Computed values

| Compound | Space group | System | Method | Remark | Result |
|---|---|---|---|---|---|
| Al(C2H5)2F on the Al-terminated (100) surface of RuAl | - | - | detailed balance with unit sticking on optB88-vdW//rev-vdW-DF2 | the same calculation in rev-vdW-DF2 missed its lab check on binding energies | log10 of the desorption rate constant in s⁻¹ (200 °C) -3.1; log10 of the desorption rate constant in s⁻¹ (300 °C) 0.7; log10 of the desorption rate constant in s⁻¹ (400 °C) 3.4 |
| the reaction TaCl* → Ta* + Cl* on Si-terminated TaSi2(10-12) | - | - | harmonic transition-state theory on rev-vdW-DF2 | this method missed its lab check on barriers | log10 of the forward rate constant in s⁻¹ (200 °C) -4.9; log10 of the forward rate constant in s⁻¹ (300 °C) -1.9; log10 of the forward rate constant in s⁻¹ (400 °C) 0.2; log10 of the backward rate constant in s⁻¹ (300 °C, per site at unit coverages) 9.7 |
| Al | Fm-3m | Cu-F pair (Cu on Al's site and F off-centre on a vacant Al site), 108-site supercell, 3.36 Å apart, on lattice sites 4.88 Å apart, sharing 2 host neighbours, F beside 3 Al | r2SCAN meta-GGA | - | change in the relaxation volume on pairing 0.7 Å³; largest displacement of a host atom 0.17 Å; Bader charge of Cu -0.86 e; shortest Cu-Al distance 2.73 Å; displacement of Cu off the lattice site 0.11 Å; Bader charge of F -1.05 e |
| lead interstitial in methylated silica glass (SiCOH) with two methyls per three silicon atoms | - | charge +2, Fermi level at mid-gap, mean over cells' lowest sites | r²SCAN+rVV10 on r²SCAN geometries | not checked against measurements; the glass is a bond-switching model | solution energy (against bulk Pb) 2.90 eV; solution energy (against a free Pb atom) -0.20 eV |
| SiH* on Ru(0001) | - | - | RPBE//rev-vdW-DF2 | the same calculation in rev-vdW-DF2 missed its lab check | formation energy (against SiH4(g) and H2(g)) -1.22 eV |
| solid Sb4O6 (SMILES [O]1[Sb]2[O][Sb]3[O][Sb]1[O][Sb]([O]2)[O]3) | - | molecular crystal, space group Fd-3m, 2 formula units per primitive cell | rev-vdW-DF2 | this method missed its lab check on differences between like compounds; this functional's sublimation energies depend on the pseudopotentials | static sublimation energy (no vibrations) 215.6 kJ/mol; sublimation enthalpy at 298 K 212.3 kJ/mol; energy to separate the crystal into unrelaxed molecules 238.8 kJ/mol; energy change of a free molecule on relaxing from its shape in the crystal -23.1 kJ/mol |
| a-InGaZnO4 (low density, 5.24 g/cc) | - | O atom (bonded to 2 Ga and 1 Zn; 3.86 Å from the defect) at an O vacancy holding two H (charge +2; as one H on metal and a hydroxyl; the missing O was bonded to 2 In and 2 Zn; nearest metals Zn at 1.9 Å, Zn at 2.0 Å, In at 2.3 Å, In at 2.7 Å and Ga at 3.5 Å) | r2SCAN meta-GGA | not checked against measurements; a learned potential made the glass; without the cell's charged background, about 0.2 eV higher per unit of positive charge; with the core hole its sign may differ | initial-state O 1s binding-energy shift (relative to its element's mean in the defect-free film) 0.57 eV; initial-state O 1s binding-energy shift (relative to the same atom without the defect) -0.14 eV |
| initially bare anatase TiO2(101), after replacing 7.8 O per nm² by 2 Cl each | - | 1.16 nm² cell | r²SCAN+rVV10 | a rebuilt layer, which a real surface needn't reach; from a provisional projection | mean ICOHP of the intact back bonds to O before the modification (surface Ti bonded to 1 Cl of the added atoms) -4.11 eV; mean ICOHP of the intact back bonds to O after the modification (surface Ti bonded to 1 Cl of the added atoms) -4.47 eV |
| isolated system of one neutral calcium atom and one neutral bismuth atom | - | lowest electronic state found, relative to the separate atoms | scalar-relativistic PBE0 | not checked against measurements | interaction energy (0.7 Å apart) 766.9 eV; interaction energy (0.8 Å apart) 471.9 eV; interaction energy (0.9 Å apart) 304.2 eV; interaction energy (1 Å apart) 202.7 eV |
| O in place of one Ti atom 2.2 Å below the TiN(100) surface | - | O relaxes off the site | BEEF-vdW on rescaled rev-vdW-DF2 geometries | the same calculation in rev-vdW-DF2 missed its lab check on pure metals; run without spin, though it may be magnetic; reference state: run without spin, though it may be magnetic | segregation energy (from the like site 4.2 Å deep, negative if this site is favored) -1.36 eV |
| SiO2 on polar-face GaN | - | Ga atom (bonded to 3 N at 1.87 to 1.88 Å; 2.4 Å from the defect's centre; 5.7 Å into the GaN from the interface at the Ga face (0001) of GaN) (the higher in binding energy of 2 such) at an N vacancy (charge +3; 5.9 Å into the GaN from the interface at the N face (000-1) of GaN) in a stack | r²SCAN ΔSCF on HSE06 geometries | atoms' shifts narrowly missed their lab check; one small model of the interface; not converged with the cell's size | core-level Ga 2p binding-energy shift (relative to the mean line inside the GaN without the defect) 1.70 eV |
| otherwise H-covered Si(110) | - | band of the Si-H stretch of SiH bonded to three Si (2 modes per cell) at the reacting site before the step SiH2Cl2(g) → SiHCl2* + H* (at two bonded surface atoms (bare Si and bare Si)), 1.3 nm² cell | r²SCAN+rVV10 | - | harmonic wavenumber of the band's lowest mode 2133 cm-1; harmonic wavenumber of the band's highest mode 2145 cm-1 |
| amorphous SiO2 with 4.1 OH per nm² | - | reaction O-SiHMe(OEt)* + H2O → O-SiHMe(OH)* + EtOH (co-reactant's ligand exchange; following O-H* + SiHMe(OEt)2 → O-SiHMe(OEt)* + EtOH; the grafted Si is bonded to one O of the surface), 1.45 nm² cell | HSE06-D3(BJ)//r²SCAN+rVV10 | not checked against measurements; one patch of a glass that a learned potential made | adsorption energy before reaction (negative if bound) -0.47 eV; reaction energy (from the separated reactants to the separated products) 0.28 eV; reaction energy (from the separated reactants to the separated products, at the best site found) 0.22 eV; reaction energy (from the separated reactants to the adsorbed products, before desorption) -0.23 eV; desorption energy of the gaseous product 0.51 eV |
| Ir thermal ALD process IrCl(CO)3/CH3CH2I/H2 on Ir(111) | - | doses: 10 Pa for 2 s then 100 Pa for 10 s then 100 Pa for 10 s, with 5 s purges | a mean-field microkinetic model on r²SCAN+rVV10//rev-vdW-DF2 (worse than guessing on published processes) | this model missed its lab check; the model has no sink for the precursor's carbon, so any that stays limits growth; unlimited, CVD-like growth from an endless supply of gas | net Ir growth per cycle (400 °C) 200 atoms/nm² |
| BN | F-43m | As on N's site at the coherent twin boundary on (111), a rotation twin, charge 0 | PBEsol on r²SCAN geometries | not checked against measurements | segregation energy (on the site nearest the fault plane, negative if bound) -0.180 eV |
| non-crystalline In2O3 | - | In atom (neighbours O at 2.09, 2.12, 2.14, 2.17 and 2.20 Å; nearest metal In at 3.09 Å; 2.15 Å from the defect) at an O vacancy (charge +2; the missing O was bonded to 3 In; nearest metals In at 2.2 Å, In at 2.6 Å, In at 2.7 Å, In at 3.4 Å and In at 3.7 Å) | HSE06 ΔSCF on r²SCAN geometries | not checked against measurements; a learned potential made the glass; includes a lasting rearrangement of the glass; without the cell's charged background, about 0.2 eV higher per unit of positive charge | core-level In 3d binding-energy shift (relative to its element's mean in the defect-free film) 0.75 eV |